Calculated properties

single Co adatom on the Al(110) surface by transition-state theory on PBEsol with r²SCAN+rVV10's prefactor (remark: the same calculation in r2SCAN+rVV10 missed its lab check on barriers; the adatom is metastable, as it's lower once it enters or rearranges the surface; the prefactor is assumed, and may be tenfold off) => rate per path of hopping in the second easiest direction (25 °C) 2.7e-17 s⁻¹, rate per path of hopping in the second easiest direction (100 °C) 2.1e-11 s⁻¹, rate per path of hopping in the second easiest direction (250 °C) 0.00011 s⁻¹, rate per path of hopping in the second easiest direction (400 °C) 0.61 s⁻¹
one adsorbed Rh atom at a B-type step (triangular microfacet) of Rh(111) with an alternating Rh–In step edge by RPBE (remark: the same calculation in r2SCAN+rVV10 missed its lab check on barriers; the adatom is metastable, as it's lower once it enters or rearranges the surface; the added element's arrangement is assumed) => Ehrlich-Schwoebel barrier by exchange (descent saddle less terrace saddle) 0.038 eV
wurtzite zinc(II) oxide (P63mc), complex formed by a Ga-on-Zn substitution and a Cu-on-Zn substitution, charge 0, atom: O with 1 Ga at 1.83 Å, 2 Zn at 1.97 Å and 1 Cu at 2.38 Å, 1.8 Å from the defect by r²SCAN ΔSCF (remark: such values missed their lab check) => core-level O 1s binding-energy shift (relative to the perfect crystal) 0.01 eV, initial-state part of the O 1s shift (relative to the perfect crystal) 0.02 eV, final-state (screening) part of the O 1s shift (relative to the perfect crystal) -0.01 eV
amorphous In-Ga-Zn oxide (In:Ga:Zn = 3:1:1), Zn atom (bonded to 4 O at 1.91 to 1.96 Å), defect-free, quenched sample 6 by HSE06 on r²SCAN geometries (remark: such values missed their lab check; a learned potential made the glass) => quadrupole coupling C_Q of ⁶⁷Zn -15.6 MHz
gas-phase ion-pair formation e⁻ + Sc(NHMe)3 → Sc(NHMe)2⁺ + NHMe⁻ + e⁻ by ωB97M-V//ωB97X-D3(BJ) (remark: not checked against measurements) => thermochemical threshold energy at 0 K 9.07 eV
gas-phase dissociative electron attachment e⁻ + PMe2(tBu) → PMe2 + tBu⁻ by ωB97M-V//ωB97X-D3(BJ) (remark: not checked against measurements) => thermochemical threshold energy at 0 K 2.96 eV
orthorhombic magnesium zinc oxide MgZnO2 (Pmc21), Mo-on-Mg substitution, ordered alloy by HSE06 hybrid DFT => distance from the Mo atom to its nearest neighbour, O (charge +1) 1.90 Å, displacement of the Mo atom from the lattice site (charge +1) 0.30 Å, distance from the Mo atom to its nearest neighbour, O (charge 0) 1.97 Å, displacement of the Mo atom from the lattice site (charge 0) 0.40 Å
InGaZnO4 in the amorphous phase, Ga atom (with a share of the trapped electrons; neighbours O at 1.85, 1.93 and 1.94 Å; nearest metal Zn at 2.40 Å; 1.7 Å from the defect) at an O vacancy holding one H (charge -1; as H on metal; the missing O was bonded to 1 In, 1 Ga and 1 Zn; nearest metals Ga at 1.7 Å, Zn at 1.7 Å, In at 2.4 Å, Ga at 2.6 Å and In at 2.9 Å) by LAK on r²SCAN geometries (remark: such values missed their lab check; a learned potential made the glass; it may ionize in a larger cell; metals trap two of the electrons, and in HSE06 such forms are almost never as stable as charge +1) => quadrupole coupling C_Q of ⁷¹Ga -21.0 MHz, field-gradient asymmetry η 0.82
aqueous conversion of [V(C2H5O7P2)(OH)(H2O)3]⁻ (octahedral, triplet, ligand bound by 2 phosphoryl O, protonated at alcohol O and phosphoryl O) to [V(C2H5O7P2)(OH)(H2O)2]⁻ (octahedral, triplet, ligand bound by 3 phosphoryl O, protonated at alcohol O and phosphoryl O), balanced by liquid water; ligand, in any protonation state: 1-hydroxyethane-1,1-diphosphonate by r²SCAN-D4/SMD//B3LYP-D4 with no outer waters (remark: not checked against measurements) => standard Gibbs energy change at 25 °C 9.2 kJ/mol
hexagonal molybdenum monophosphide (MoP) (P-6m2), freestanding 0.65-nm-thick (11-20)-oriented thin film, thickness: 4 atomic layers, adsorbate: H (ordered, top side only), coverage: 5.6 atoms/nm² by RPBE on rescaled r²SCAN geometries (remark: functionals differ widely on its moments) => largest atomic magnetic moment 0.27 μB, lowest atomic magnetic moment (negative if opposed to the largest) -0.01 μB, net sum of the atomic magnetic moments (per 9-atom cell) 0.31 μB
rock salt Al0.75Sc0.25N with Si on 8.33% of the cation sites and C on 8.33% of the anion sites, stress-free, one quasi-random Al32Sc12Si4C4N44 cell by r²SCAN+rVV10 => effective coordination number of Al 5.8, mean bond length of Al 2.055 Å, effective coordination number of Sc 5.8, mean bond length of Sc 2.167 Å, effective coordination number of Si 4.5, mean bond length of Si 1.891 Å
amorphous 4:2:3 indium-gallium-zinc oxide, In atom (bonded to 5 O; 3.99 Å from the defect) (the higher in shift of 2 such) at an O vacancy with one H 2.2 Å away (charge -1; as H on metal; the missing O was bonded to 1 In, 1 Ga and 2 Zn; the metals nearest to the vacant site are Zn at 1.4 Å, Ga at 1.5 Å, Zn at 2.0 Å, In at 2.4 Å and Zn at 3.4 Å) by r2SCAN meta-GGA (remark: not checked against measurements; a learned potential made the glass; it may ionize in a larger cell; metals trap two of the electrons, and in HSE06 such forms are almost never as stable as charge +1; without the cell's charged background, about 0.2 eV higher per unit of positive charge; with the core hole its sign may differ) => initial-state In 1s binding-energy shift (relative to its element's mean in the defect-free film) 0.00 eV, initial-state In 1s binding-energy shift (relative to the same atom without the defect) -0.18 eV
Si0.5Ge0.5(100)-(2×1):F (one F per dimer atom), etch step H(g) → H (on the site's neighbour Ge), with the surface's Ge-Ge parted (the first reaction of H• near the Ge-Ge back bond of (*Ge)(*Si)(*SiF)GeF), near the site: one Ge that starts bonded to Si at 2.37, Ge at 2.43, Ge at 2.45 and Ge at 2.45 Å, 1.22 nm² cell by r²SCAN+rVV10 (remark: this method missed its lab check on barriers; another bond may react more easily; no saddle was found; one random arrangement of the alloy; semilocal DFT tends to lower or remove radicals' barriers) => activation barrier (from the start of the path) 0.00 eV
near-interface C_O in an a-HfO2/a-InGaZnO4 stack, within non-crystalline InGaZnO4, 3.1 Å from interface no. 1 by TASK (remark: one site in one model; one charge is only metastable; the glass itself may hold the carrier; includes a wider rearrangement of the stack; an unsure charge correction; its depth differs with its charge; the same calculation in HSE06 missed its lab check) => transition level above valence band of amorphous InGaZnO4 (+6/+4) 2.68 eV
β-Si3N4(0001) (NH2: 6.0 nm⁻², NH: 6.0 nm⁻²), band of the rock of NH2 bonded to Si (mixed with the motion of the slab's own bonds; one mode per cell) at the reacting site before the step N-Hf(NH2)(NMe2)2* + NH3 → N-Hf(NH2)2(NMe2)* + HNMe2 (earlier: Hf(NMe2)4 binds at N-H and loses NMe2 as HNMe2, then NH3 replaces the grafted group's NMe2 with NH2, releasing HNMe2), cell covering 1.5 square nanometres by r²SCAN+rVV10 (remark: not checked against measurements) => infrared intensity (per cell, field normal to the surface) 0.6 km/mol
hexagonal lanthanum(III) oxide (P-3m1), complex formed by an O vacancy and a Si-on-La substitution, charge +3, on the O site with 6 La at 2.73 Å and the O site with 4 La at 2.37 to 2.45 Å, atom: O with 1 Si at 1.68 Å and 3 La at 2.45 to 2.51 Å, 1.7 Å from the defect by HSE06 ΔSCF on r²SCAN geometries (remark: such values missed their lab check) => core-level O 1s binding-energy shift (relative to the same site in the perfect crystal) 1.68 eV, core-level O 1s binding-energy shift (relative to the mean over O's sites in the perfect crystal) 1.81 eV